First-principles data

Within AM05, Hf3VO8 (R-3m) is found to have a net spin moment of 0.08 Bohr magnetons per atom.

Within r²SCAN+rVV10, TiMn2Se6 (P-3m1, trigonal) is found to have a net spin moment of 0.67 Bohr magnetons per atom.

Within PBEsol, VPdSi (Pnma, orthorhombic) is found to have a net spin moment of 0.17 Bohr magnetons per atom.

Within HSE06, CrHgO2 (R-3m, rhombohedral) (spins up-up-down-down) is found to have a net spin moment of 0.00 Bohr magnetons per atom.